Calculated properties

- La2InSi2 (space group P4/mbm): r²SCAN (remark: metallic, and in good metals electrons carry most of the heat) Pugh's ratio B/G 1.69, longitudinal sound velocity 4.36 km/s, v$_t$ 2.50 km/s, v$_m$ 2.78 km/s, Θ$_D$ 281 K, minimal lattice thermal conductivity (k$_{min}$) 0.60 W/m-K
- Rb3LaEr2Te6 (space group C2/m): r2SCAN+rVV10 electron DOS effective mass 1.4 m_0, effective density of states for electrons at T = 300 K 4.1e+19 cm⁻³, CB1–CB2 separation 0.16 eV, hole effective mass 0.61 m_0, m$_h$* (DOS) 1.1 m_0, valence-band effective DOS at 300 K 3e+19 cm⁻³
- FeCo$_4$Pt (space group P6/mmm, #191): r²SCAN total DOS at the Fermi energy calculated with SOC 0.63 per eV per atom, cohesive energy with SOC 4.76 eV atom⁻¹
- Sc$_4$MgC$_2$Sb (space group P$\bar{6}$m2, #187): r²SCAN ε′(633 nm) 0.22, Im(ε) at 633 nm 11
- Cs₂RuF₆ (space group I4/mmm): r²SCAN EFG V$_{zz}$ (Cs) -0.92 ×10²¹ V/m², asymmetry parameter η of the Cs EFG tensor 0.03, magnitude of C$_Q$(Cs) 0.077 MHz, highest pure quadrupole resonance frequency of cesium 0.016 MHz, EFG V$_{zz}$ (Ru) 22.8 ×10²¹ V/m², asymmetry parameter η of the Ru EFG tensor 0.15
- Mg$_2$Si$_2$AsP$_3$ (space group C2, #5): r²SCAN electronic band gap at the r2SCAN level without SOC 1.57 eV
- Fe$_2$WAl (space group P4/mmm, #123): r²SCAN absorption cross section per particle volume (C$_{abs}$/V) for a small sphere immersed in water, 400 to 700 nm 12 μm²/μm³, absorption cross section per particle volume (C$_{abs}$/V) for a small sphere immersed in water, 700 to 1350 nm 4.7 μm²/μm³
- Sr$_4$CaB$_3$N$_6$ (space group Im$\bar{3}$m, #229): r²SCAN bulk modulus 85 GPa
- ordered HgTe$_{0.5}$Se$_{0.5}$ (space group P$\bar{4}$m2, #115): r2SCAN+rVV10 total DOS at the Fermi energy calculated with SOC 0.00 per eV per atom
- Mg$_2$TiRh$_4$Ga (space group P4/mmm, #123): r²SCAN interband ε$_2$ at 3 eV 17, interband ε$_2$ at 5 eV 9.0
- AgCd$_2$InSe$_4$ (space group I$\bar{4}$2m, #121): HSE calculated min. direct gap 1.19 eV, bandgap calculated with spin–orbit coupling (SOC) 1.13 eV
- KGa(SeO$_4$)$_2$ (space group C2/m, #12): HSE calculated min. direct gap 5.19 eV, bandgap calculated with spin–orbit coupling (SOC) 5.04 eV
- YbCu4In (space group F-43m): r²SCAN mean net atomic charge of Yb from Bader analysis 1.35 e, mean net atomic charge of Cu from Bader analysis -0.33 e, mean net atomic charge of In from Bader analysis -0.02 e
- TiTa$_3$Ga$_2$C$_2$ (space group P3m1, #156): r²SCAN total DOS at the Fermi energy calculated with SOC 0.37 per eV per atom
- K$_3$Mg$_2$H$_7$ (space group I4/mmm, #139): r²SCAN bulk modulus 28 GPa
- Mo2CoIr5 (space group Amm2): r²SCAN 44 component of the elastic stiffness tensor in Voigt notation 174 GPa, 55 component of the elastic stiffness tensor in Voigt notation 150 GPa, 66 component of the elastic stiffness tensor in Voigt notation 162 GPa